Crystal, Space group, System, Theory, Remark, γ_surf [J/m^2]
MnAg₃(201) surface, "Cmmm, No. 65", -, r²SCAN, -, 1.02
MgCo₆Si₆(101̄1) surface, "P6/mmm, No. 191", spin-restricted, r²SCAN, -, 2.06
ZnIn₂SnAs₄(001) surface, "I4̄, No. 82", -, r²SCAN+rVV10, -, 0.84
CaCo₂SiO₆(001) surface, "C2/m, No. 12", spin-restricted, r²SCAN+rVV10, -, 1.50
cesium selenite(011̄2) surface, "P3̄m1, No. 164", -, r²SCAN, -, 0.21
Nb₆RhAl(210) surface, "Pm3̄, No. 200", -, r²SCAN, -, 2.54
ScCrTeO6, P-31c, (2-1-14) surface, r²SCAN+U, -, 1.43
CaMnB₄(101) surface, "Pbam, No. 55", -, r²SCAN, -, 2.14
CsK₈Br(011̄2) surface, "R3m, No. 160", -, r²SCAN+rVV10, -, 0.15
VW₄(011̄5) surface, "R3̄m, No. 166", -, r²SCAN, -, 3.47
HoScMg, Pnma, (013) surface, GGA-PBEsol, -, 1.07
SiBCP(101̄3) surface, "P3m1, No. 156", -, r²SCAN, may be polar, 2.64